Computed values

At the RPBE on rescaled rev-vdW-DF2 geometries level, indiffusion of atomic boron at the nickel/silicon-terminated NiSi(111) surface (axes b < a < c, 1.3 B atoms/nm², from its most stable site on the surface to that up to 2.15 Å deep) (remark: not checked against measurements) shows an overall ΔE‡ (no ZPE correction) of 0.87 eV.
According to PBE0-D3(BJ)/SMD//B3LYP-D4, the aqueous reaction B(OH)2(NHBH2) + H3PO4 → BH2(NH2) + P(O)(OH)2(OB(OH)2) (undissociated molecules at 1 mol/L in pure water, no explicit solvent) (remark: checked against only a few measurements) has a ΔG of reaction (25 °C) of -26.2 kJ/mol.
According to r2SCAN meta-GGA, a titanium monocarbide(100) slab [Fm3̄m, cubic] (slab thickness 17.3 Å, 1×1 surface unit cell, geometry optimized, interplanar distance at the cut 2.16 Å, mixed Ti/C termination on both faces, C at depth 2.18 Å from the uppermost atom) has an outward displacement from the ideal bulk position of 0.01 Å, a displacement parallel to the surface from the ideal bulk site of 0.00 Å, a Bader charge of -1.80 e and a nearest C–Ti separation of 2.075 Å.
According to r2SCAN on PBEsol geometries, O randomly substituted for N in ditungsten nitride [I4₁/amd, tetragonal] (19% of N sites, equivalent to 6.2 per 100 total lattice sites) has an approximate W share of the projected DOS at the Fermi level of 94 %, an approximate N share of the projected DOS at the Fermi level of 5 % and an approximate O share of the projected DOS at the Fermi level of 1 %.
At the HSE06 hybrid DFT level, polar orthorhombic (Pca21) Hf0.5Zr0.5O2 with Sc on 18.8% of the cation sites and compensating vacancies on 4.69% of the O sites (stress-free, one quasi-random Hf13Zr13Sc6O61 cell, single domain, axis 1 the long one and 3 along the polarization as counted from fluorite) (remark: not checked against measurements; the polar phase is strongly distorted; a more distorted form of the stress-free polar phase is lower; functionals disagree widely) shows an effective d33,f of a film clamped by its substrate, along c of 4.90 pm/V.
According to ωB97M-V//ωB97X-D3(BJ), the gas-phase dissociation SnMe3Br⁻ → SnMe2Br⁻ + CH3 (remark: not checked against measurements) has a dissociation energy D_0 of 0.87 eV.
According to CCSD(T)//ωB97X-D3(BJ), the gas-phase electron–GeCl(NH₂) collision process yielding the Ge(NH₂)⁺ fragment ion, a neutral Cl atom and 2 free electrons (remark: not checked against measurements) has a minimum energy thermochemically required for the reaction at 0 K of 10.99 eV.
According to BEEF-vdW on rescaled rev-vdW-DF2 geometries, H migration (inward) at IrSi(011) (Si termination) (axes b < a < c, the most weakly bound atom of an adsorbed layer of 10.2 H atoms/nm² (8 per cell), with the others left on the surface, from its most stable site up to 2.15 Å deep to that 2.15 to 4.3 Å deep) (remark: not checked against measurements; a whole plane shifted sideways, so it may depend on the slab's size) has an overall ΔE‡ (no ZPE correction) of 0.48 eV.
At the binary-encounter-Bethe (BEB) theory on Hartree-Fock orbitals with an ωB97M-V threshold level, gaseous S(OH)(OiPr) (name: hydroxo(isopropoxo)sulfur) (remark: not checked against measurements) shows an electron-impact ionisation rate coefficient for Maxwellian electrons at kT = 2 eV of 3.4e-16 m³/s, an electron-impact ionisation rate coefficient for Maxwellian electrons at kT = 3 eV of 2.5e-15 m³/s, an electron-impact ionisation rate coefficient for Maxwellian electrons at kT = 5 eV of 1.6e-14 m³/s and an electron-impact ionisation rate coefficient for Maxwellian electrons at kT = 10 eV of 8.7e-14 m³/s.
At the HSE06-D3(BJ)//r2SCAN+rVV10 level, tricarbonyl(trimethylenemethane)ruthenium adsorbed on a full inhibitor layer of tris(dimethylamino)(methyl)silane (bound by SiMe(NMe2)3 + H* → SiC5H15N2* + C2H7N; 1.4 per nm²), less one molecule per cell, on OH-terminated amorphous SiO₂ (4.1 OH nm⁻²) (1.45 nm² periodic slab model) (remark: not checked against measurements; one patch of a glass that a learned potential made; the slab has a lower form) shows an adsorption energy for molecular (undissociated) adsorption, negative if favorable of -0.85 eV.
At the LAK level, BaCuN [C2/c] (r2SCAN structure, axes b < c < a) (remark: its Fermi surface is small, so slight doping could change this greatly; it has a gap, or nearly one, in some functional, so may be no metal) shows a resistivity scaling figure of merit ρλ (constant-λ approximation, from orientation-averaged σ) of 1930 ×10⁻¹⁶ Ω m².
According to B2GP-PLYP-D3(BJ)//ωB97X-D3(BJ), the gas-phase dissociation VCl3(NHMe) → VCl3 + NHMe (remark: not checked against measurements; spin-contaminated) has a bond dissociation energy at 0 K of 2.49 eV.
At the r2SCAN+rVV10 level, Bi-doped, O-deficient tetragonal ZrO₂ (P42/nmc) with Bi on 18.8% of cation sites and compensating vacancies on 4.69% of O sites (relaxed lattice parameters and positions (zero stress), one Zr₂₆Bi₆O₆₁ SQS, no configurational averaging) (remark: this method missed its lab check; the cell is held, and may deform if free) shows a mean static relative permittivity at constant strain of 41.9, an ε_min^S (static, smallest principal value) of 32.2, an intermediate principal low-frequency dielectric constant at constant strain, ionic plus electronic of 39.0 and a largest principal static dielectric constant at fixed strain of 54.6.
According to scalar-relativistic ωB97M-V, the C + La system (two neutral atoms in free space) (lowest-energy state found, zero impact parameter, as a function of c.m. collision energy) (remark: not checked against measurements) has a minimum approach distance at an energy of 1000 eV of 0.4387 Å and a minimum approach distance at an energy of 3000 eV of 0.2799 Å.
At the HSE06 hybrid DFT level, an O vacancy near the SiO₂/Si₀.₇₅Ge₀.₂₅(110) interface, with Si₀.₇₅Ge₀.₂₅ strained to Si (site in the amorphous SiO₂ film, 2.6 Å off interface 2, CN = 2 (Si)) (remark: one site in one model) shows a net magnetic moment (spin only) in charge state +2 of 0.00 Bohr magnetons and a smallest Si-Si interatomic distance across the vacant site (charge state +2) of 5.00 Å.
According to HSE06 on r2SCAN geometries, a Zn atom (neighbours O at 1.91, 1.91 and 1.99 Å; nearest metal Zn at 2.91 Å; 3.92 Å from the defect) at an O vacancy (charge +2; the missing O was bonded to 2 In, 1 Ga and 1 Zn; nearest metals In at 1.9 Å, Zn at 2.0 Å, Ga at 2.4 Å, In at 2.6 Å and Zn at 3.2 Å) in amorphous multicomponent oxide with In, Ga and Zn cations in a mole ratio of 1:1:4 (remark: such values missed their lab check; a learned potential made the glass) has a ⁶⁷Zn C_Q of 44.5 MHz and an electric-field-gradient (EFG) asymmetry η of 0.55.
At the r2SCAN meta-GGA level, the Si_Zr-Hᵢ complex in m-zirconium dioxide (defect charge of -1) (remark: such values missed their lab check) shows an O 1s initial-state CLS (binding-energy scale, perfect-crystal reference) of one atom at a distance of 3.7 Å from the defect centre of -0.29 eV, an O 1s initial-state CLS (binding-energy scale, perfect-crystal reference) of one atom at a distance of 3.8 Å from the defect centre of -0.05 eV and an O 1s initial-state CLS (binding-energy scale, perfect-crystal reference) of one atom at a distance of 4.4 Å from the defect centre of -0.40 eV.
At the r2SCAN with semicore states level, an O atom (bonded to 2 In and 1 Zn at 1.97 to 2.09 Å) in low-density amorphous InGaZnO₄ (5.53 g/cm³) (quenched structure 7, no defects) (remark: such values missed their lab check; a learned potential made the glass) shows a ¹⁷O quadrupole coupling constant (C_Q) of 4.96 MHz.
According to r2SCAN meta-GGA, Al-site Ru at the [001] symmetric tilt Σ5 (310) boundary in the L1₂ intermetallic Al₃Sc (energetically preferred site, 1.06 nm² of boundary area per solute atom) has a d_min(Ru-Al) at the Ru solute of 2.45 Å, a d_min(Ru-Sc) at the Ru solute of 3.21 Å and a Voronoi polyhedral volume of the Ru solute atom of 15.2 Å^3.
According to r2SCAN+rVV10 on rescaled r2SCAN geometries, S bound to the Al vacancy in copper dialuminide [I4/mcm, tetragonal] (sulfur with 4 Al and 2 Cu in its coordination shell) (remark: not checked against measurements) has a ZPE-uncorrected E_bind(S_i–vacancy) with attraction taken as positive of 1.38 eV and a zero-point-corrected vacancy binding energy E_bind of interstitial S (ZPE from r2SCAN, positive when binding is favorable) of 1.39 eV.
According to optB88-vdW//rev-vdW-DF2, decomposition of adsorbed CH₃C(C)O to adsorbed CH₃CO and adsorbed atomic carbon on the Ir(111) surface (remark: the same calculation in rev-vdW-DF2 missed its lab check) has a transition-state energy relative to the adsorbed reactant of 0.71 eV.
According to HSE06 + Boltzmann transport with a constant mean free path, Ba₂MgIr₄Ge₄ [Cmcm, orthorhombic] (relaxed using the r2SCAN functional, b the shortest axis and c the longest) (remark: the same calculation in r2SCAN missed its lab check; a component's sign depends on the scattering that is assumed; so anisotropic that a polycrystal's value can lie far from the mean) has an initial slope dρ_H/dB of the ordinary Hall resistivity for B ∥ a at 295 K (negative if electron-like) of 5.75 ×10⁻¹⁰ m³/C, a low-field ordinary Hall constant at 295 K for a field applied along the b direction (positive if hole-like) of 9.46 ×10⁻¹⁰ m³/C, an initial slope dρ_H/dB of the ordinary Hall resistivity at 295 K for B ∥ c (negative if electron-like) of 11.3 ×10⁻¹⁰ m³/C and a 295 K ordinary Hall coeff. (low field, avg. over directions, − for electrons, + for holes) of 8.84 ×10⁻¹⁰ m³/C.
According to r2SCAN+rVV10, the reaction nPrCOOH → C4H7O2* + H* (by O-H scission; nPrCOOH = butanoic acid) on bare Cu(111) (0.88 nm² cell) (remark: this method missed its lab check on barriers) has an ETS − EIS, with the adsorbed state as initial state (IS) of 0.67 eV and an ETS relative to the separated reactants of -0.15 eV.
According to HSE06-D3(BJ)//r2SCAN+rVV10, a neutral S atom on N's site in H-covered GaN(0001)-(2×2) surface with N adatoms (1.05 nm² simulation cell) (remark: r2SCAN+rVV10 missed its lab check; may include the trapping of the dopant's carrier; the polar slab has an unscreened field) has a ΔE_seg (L6 → L4), <0 favourable of -0.44 eV.